DFT results

Calculations on a Si atom (in C8H11O2Si; bonded to 2 O and C, and to O of the surface) of the adsorbed product of the step O-H* + SiPh(OMe)3 → O-SiPh(OMe)2* + MeOH on α-cristobalite SiO2 (101) with silanol number αOH = 4.9 nm⁻² (single silanols) (at a coverage of 0.61/nm²) with r²SCAN ΔSCF on r²SCAN+rVV10 geometries (remark: not checked against measurements; the product may have lower forms) yield a core-level Si 2p3/2 binding-energy shift (relative to Si bonded to 3 O and C in gaseous SiPh(OMe)3) of 0.76 eV, an initial-state part of the Si 2p3/2 shift (relative to Si bonded to 3 O and C in gaseous SiPh(OMe)3) of 1.38 eV and a final-state (screening) part of the Si 2p3/2 shift (relative to Si bonded to 3 O and C in gaseous SiPh(OMe)3) of -0.62 eV.